At the rev-vdW-DF2 level, the dissociation of adsorbed HCOOH into adsorbed COOH and H on CH<sub>2</sub>CHCH<sub>2</sub>-precovered Rh(111) (3.0 CH<sub>2</sub>CHCH<sub>2</sub> per nm²) (slab cell with a surface area of 1.01 nm²) (remark: this method missed its lab check on clean surfaces' barriers) shows an activation barrier from the adsorbed reactant of 0.26 eV and a reverse activation barrier from the separately adsorbed products of 1.06 eV.
According to transition-state theory on r²SCAN+rVV10, the reaction [C4H10O2Si]H* + RuO4 → [C4H10O2Si]ORuO2(OH)* at a full inhibitor layer of butyltrihydroxysilane (bound by Si(nBu)(OH)3 + H* → SiC4H11O2* + H2O; 2.8 per nm²), less one molecule per cell, on amorphous SiO<sub>2</sub> with 4.1 OH/nm² (10 Pa gas pressure, 1.45 nm² cell) (remark: not checked against measurements; an unconfirmed saddle; one patch of a glass that a learned potential made; the slab has a lower form; with estimated vibrations) has a log10 of the net rate per site in s⁻¹, ignoring competing reactions (150 °C) of -4.8, a log10 of the net rate per site in s⁻¹, ignoring competing reactions (250 °C) of -3.9 and a log10 of the net rate per site in s⁻¹, ignoring competing reactions (350 °C) of -3.2.
At the one-shot HSE06 on r²SCAN+rVV10 orbitals and geometries level, an unsupported (110) nanosheet of 6 cation layers taken from the Pbcn polymorph of SnO<sub>2</sub> (isostructural with α-PbO<sub>2</sub>) (indices defined for lattice constants 4.7, 5.7, 5.2 Å, nothing adsorbed) (remark: not checked against measurements; a one-shot gap may be too wide; the k-mesh can miss a band edge) shows an electron affinity (from the bulk band edge, mean of both faces) of 5.59 eV.
At the r²SCAN with HSE06 band edges level, interstitial W in BN (F-43m) (remark: a lower state may be missing; not converged with the cell's size; spin-orbit coupling matters here, and is left out; less sure for a partly filled d or f shell; a charge may not be stable; the host's gap may be too narrow) shows a transition level above valence band (0/-2) of 5.56 eV and a transition level below conduction band (0/-2) of 0.23 eV.
At the optB88-vdW//rev-vdW-DF2 level, the reaction N<sub>2</sub>H<sub>4</sub>* + O* → NH<sub>2</sub>NH* + OH* on Ru(0001) precovered with 5.9 O per nm² (slab cell with a surface area of 1.02 nm²) (remark: the same calculation in rev-vdW-DF2 missed its lab check on clean surfaces' barriers; a lower minimum lies just before the saddle) shows an activation barrier from the separately adsorbed reactants of 0.33 eV.
At the r²SCAN with a full core hole level, an O atom (neighbours Ga at 1.95 Å (which has 5 O), Zn at 2.00 Å (5 O), In at 2.15 Å (5 O), In at 2.37 Å (6 O)) in amorphous InGaZnO<sub>4</sub> quenched at 3 K/ps (non-defective cell, melt-quench realization 1, spectrum broadened by 1 eV, photon energies calibrated using the experimental ZnO peak) (remark: such values missed their lab check; a learned potential made the glass) shows an onset of the O K-edge absorption (where the cross-section reaches 0.25 Mb) of 531.90 eV, a centroid of the O K-edge absorption (over 528 to 548 eV) of 538.59 eV, a peak energy of the O K-edge absorption (1st of 2 peaks) of 534.4 eV and a peak energy of the O K-edge absorption (2nd of 2 peaks) of 539.1 eV.
At the RPBE ΔSCF on r²SCAN+rVV10 geometries level, an O atom (in C8H10O2Ru; bonded to C, and to Mo of the surface) of reacted tricarbonyl(2,3-dimethylbutadiene)ruthenium (split into C8H10O2Ru (on Mo) and CO (on Mo)) on bare Mo(110) (coverage 0.89 per nm²) (remark: its lab check passed, but had no case like this; other products may be lower) shows a core-level O 1s binding energy (from the Fermi level, calibrated to one measured line) of 530.76 eV.
At the RPBE//r²SCAN+rVV10 level, the reaction S-H* + HfCl4 → S-HfCl3* + HCl (first ligand exchange) on zinc-blende ZnS(110), with one H2S for each top Zn, a third of them split into SH and H (in-plane supercell area 1.22 nm²) (remark: not checked against measurements) shows an adsorption energy before reaction (negative if bound) of 0.22 eV, a reaction energy (from the separated reactants to the separated products) of 0.52 eV, a reaction energy (from the separated reactants to the separated products, at the best site found) of 0.74 eV, a reaction energy (from the separated reactants to the adsorbed products, before desorption) of 0.84 eV and a desorption energy of the gaseous product of -0.32 eV.
According to transition-state theory on r²SCAN+rVV10, bis(ethylcyclopentadienyl)ruthenium adsorbed on a full inhibitor layer of (dimethylamino)trimethylsilane (bound by SiMe3(NMe2) + H* → SiC3H9* + C2H7N; 3.4 per nm²) on OH- and H-passivated Si(100)-(2×1) with one of each on every dimer and the OH groups lined up on a single side of the row (in-plane cell area 1.18 nm²) (remark: not checked against measurements; crowded by its periodic images; with estimated vibrations) has a Arrhenius activation energy of molecular desorption (250 °C) of 0.55 eV, a log10 of the prefactor of molecular desorption in s⁻¹ (250 °C) of 18.2, a log10 of the rate constant of molecular desorption in s⁻¹ (150 °C) of 11.7 and a log10 of the rate constant of molecular desorption in s⁻¹ (250 °C) of 13.0.
According to r²SCAN ΔSCF on HSE06 geometries, a C atom (bonded to 3 Si at 1.78 to 1.79 Å; 0.0 Å from the defect's centre; 0.2 Å into the 4H-SiC from the interface) at a C dangling bond (backed by three Si) (charge -1; 0.2 Å into the 4H-SiC from the interface) in a stack of 4H-SiC(1-100) with an overlayer of SiO<sub>2</sub> (remark: atoms' shifts narrowly missed their lab check; one small model of the interface) has a core-level C 1s binding-energy shift (relative to the mean line inside the 4H-SiC without the defect) of -2.25 eV.
According to RPBE//rev-vdW-DF2, the elementary step SiHCl* + * → SiH* + Cl* on Co(0001) has an activation barrier from the adsorbed reactant of 0.14 eV.
At the transition-state theory on optB88-vdW//r²SCAN+rVV10 level, H2 adsorbed on a full inhibitor layer of trimethoxy(propyl)silane (bound by Si(nPr)(OMe)3 → SiC5H13O2* + CH2O* + ½ H2; 2.0 per nm²) on W (110), bare (10 Pa gas pressure, 1.48 nm² cell) (remark: r2SCAN+rVV10 missed its lab check on layers' densities and losses; the reference surface relaxed to a lower form) shows a log10 of the equilibrium fractional coverage by the intact molecule, ignoring reactions (250 °C) of -6.5.